Formula; Case; Theory; Remark; Initial-state average ICOHP of the back bonds to N left unbroken, for surface Si that gains 1 added F neighbors [eV]; Back-bond strength as mean ICOHP after modification, intact Si–N bonds of surface Si bonded to 1 added F [eV]
HF/β-Si₃N₄(0001) (reconstructed, initially bare, HF coverage 9.3 nm⁻²); 1.50 nm² cell; r2SCAN+rVV10; "a rebuilt layer, which a real surface needn't reach; from a provisional projection"; -8.33; -8.44